DFT (LDA) gives AgCu2Ga4Ir (P3m1, trigonal) (remark: doubtful: it includes the strain energy of another functional's geometry) a formation energy per atom of -0.15 eV atom⁻¹. DFT-r2SCAN gives LaRuSn (P4/nmm, tetragonal) a formation energy per atom of -0.60 eV atom⁻¹. rMS-RPBEl predicts that Ag4AlSb2Sn (P-4m2, tetragonal) has a formation energy per atom of 0.07 eV atom⁻¹. DFT-HSE06 gives IrCuZnGa (I-4m2) (remark: doubtful: it includes the strain energy of another functional's geometry) a formation energy per atom of -0.32 eV atom⁻¹.